- Au4AlGe (C2/c): DFT-r2SCAN EFG tensor eigenvalue V$_{zz}$ for Al 0.69 ×10²¹ V/m², Al-site field-gradient asymmetry parameter 0.51, magnitude of the Al quadrupole coupling constant 2.44 MHz, highest zero-field quadrupole resonance frequency of the Al nuclei 0.700 MHz, EFG tensor eigenvalue V$_{zz}$ for Ge 2.87 ×10²¹ V/m², Ge-site field-gradient asymmetry parameter 0.85
- InYbRbSe$_{3}$ (No. 63): r²SCAN+rVV10 EFG tensor eigenvalue V$_{zz}$ for Rb -0.80 ×10²¹ V/m², Rb-site field-gradient asymmetry parameter 0.21, magnitude of the Rb quadrupole coupling constant 2.57 MHz, highest zero-field quadrupole resonance frequency of the Rb nuclei 1.29 MHz, EFG tensor eigenvalue V$_{zz}$ for In -10.1 ×10²¹ V/m², In-site field-gradient asymmetry parameter 0.53
- Rh$_{6}$SrP$_{4}$ (No. 187): DFT-r2SCAN EFG tensor eigenvalue V$_{zz}$ for Sr -2.27 ×10²¹ V/m², Sr-site field-gradient asymmetry parameter 0.00, magnitude of the Sr quadrupole coupling constant 16.7 MHz, highest zero-field quadrupole resonance frequency of the Sr nuclei 2.78 MHz
- Ga$_{4}$PtPd$_{3}$Ca$_{2}$ (No. 115): DFT-r2SCAN EFG tensor eigenvalue V$_{zz}$ for Ca 0.93 ×10²¹ V/m², Ca-site field-gradient asymmetry parameter 0.17, magnitude of the Ca quadrupole coupling constant 0.921 MHz, highest zero-field quadrupole resonance frequency of the Ca nuclei 0.197 MHz
- Ba3Ni4Ga4 (I-43m): DFT-r2SCAN EFG tensor eigenvalue V$_{zz}$ for Ba -20.1 ×10²¹ V/m², Ba-site field-gradient asymmetry parameter 0.00, magnitude of the Ba quadrupole coupling constant 115 MHz, highest zero-field quadrupole resonance frequency of the Ba nuclei 57.5 MHz, EFG tensor eigenvalue V$_{zz}$ for Ni -0.99 ×10²¹ V/m², Ni-site field-gradient asymmetry parameter 0.00
- Pb$_{3}$AlF$_{9}$·H$_{2}$O (No. 2): DFT-r2SCAN EFG tensor eigenvalue V$_{zz}$ for Al 0.32 ×10²¹ V/m², Al-site field-gradient asymmetry parameter 0.95, magnitude of the Al quadrupole coupling constant 1.13 MHz, highest zero-field quadrupole resonance frequency of the Al nuclei 0.301 MHz, EFG tensor eigenvalue V$_{zz}$ for O -12.2 ×10²¹ V/m², O-site field-gradient asymmetry parameter 0.86
- C$_{2}$H$_{3}$ClOS (No. 62): r²SCAN+rVV10 EFG tensor eigenvalue V$_{zz}$ for O -12.2 ×10²¹ V/m², O-site field-gradient asymmetry parameter 0.02, magnitude of the O quadrupole coupling constant 7.57 MHz, highest zero-field quadrupole resonance frequency of the O nuclei 2.27 MHz, EFG tensor eigenvalue V$_{zz}$ for S 19.7 ×10²¹ V/m², S-site field-gradient asymmetry parameter 0.94
- Sn3Br5F (C2/m): r²SCAN+rVV10 EFG tensor eigenvalue V$_{zz}$ for F -5.64 ×10²¹ V/m², F-site field-gradient asymmetry parameter 0.23